Computed values

r2SCAN, with HSE06's ε∞ gives Mn2TiO6 (C2/m) a frequency of the highest optical mode at the Γ point (LO–TO splitting included) of 821 cm^-1 and a birefringence Δn at zero frequency of 3.98.
DFT-r2SCAN gives ZnMgCl₄ (No. 14) a r2SCAN-BTE phonon thermal conductivity at 300 K, maximised over all directions of 1.20 W/m·K.
DFT-r2SCAN predicts that bixbyite alumina has a bulk modulus of 235 GPa. In experiments on Al2O3 (corundum, R-3c), the bulk modulus is 253 GPa (isothermal, ruby, powder XRD).
DFT-r2SCAN gives K4ZnGa12P10 (I-43m) (temperature: 300) a relative weight of four-phonon processes in the scattering of heat-conducting phonons at 300 K (r2SCAN Boltzmann transport) of 6.7 % and a cutoff MFP giving half of the total lattice thermal conductivity at 300 K by the BTE with the r2SCAN meta-GGA of 91.2 nm.
DFT-r2SCAN gives AlZnSbTe (No. 31) an atomic volume of 29.0 Å3/atom.
DFT-r2SCAN gives α-cristobalite germanium dioxide (No. 92) (carriers: electrons, per-atom: 0.1) a r2SCAN superconducting Tc for n-type doping of 0.1 electrons/atom of 8.6 K, a r2SCAN superconducting transition temperature from anisotropic theory with 0.1 added electrons per atom of 8.7 K, an e-ph coupling parameter for 0.1 excess electrons per atom using the r²SCAN functional of 0.78 and an Allen-Dynes logarithmic average frequency ωln for n-type doping of 0.1 carriers per atom, calculated with r2SCAN of 19.2 meV.
G0W0 from r2SCAN gives CaYFeO4 (Cmc21) (gap: G0W0, wavelength: 193, thickness: 500) (remark: by VASP) a calculated G0W0 band gap used for the scissor correction of the spectrum of 2.74 eV.
DFT-r2SCAN predicts that TlSbS₂ (thallium antimony sulfide) (No. 2) has a calculated Eg of 1.51 eV.
Boltzmann equation in PET-OMat, on a structure that the potential relaxed and DFT didn't predicts that VF₂ (vanadium(II) fluoride) (No. 62) (temperature: 300) has a coherence fraction κC/κL at 300 K (MLIP, BTE) of 4.00 %, a four-phonon scattering fraction for heat-carrying phonons at 300 K (BTE, MLIP) of 9.0 %, a phonon mean free path at 50% cumulative lattice thermal conductivity at 300 K (BTE, machine-learning potential) of 24.6 nm, a κL along a at 300 K (MLIP, BTE) of 7.01 W/m·K, a κ_lat along the b axis at 300 K from the phonon Boltzmann equation with a machine-learned potential of 5.74 W/m·K and a lattice thermal conductivity along [001] at 300 K obtained by solving the BTE with MLIP force constants of 21.80 W/m·K.
DFT-r2SCAN gives ReW₄N₃ (No. 156) a magnetization M of 0.00 μ_B/atom.
DFT-r2SCAN gives NiSrH₃ (No. 194) a minimum plasma energy over polarizations of 2.36 eV, a second-largest principal plasma energy ħω_p as a fraction of the largest of 0.58, a total solar absorptance of a smooth, flat surface of 60 %, a visible light transmission (VLT) at 10 nm film thickness of 60 %, a plasmonic FOM (−Re ε/Im ε) at 633 nm of 0.00 and a reflectance at 633 nm of 21 %.
DFT-r2SCAN gives Pa3Ru2RhSn3 (P-62m) an atomic volume of 21.0 Å3/atom.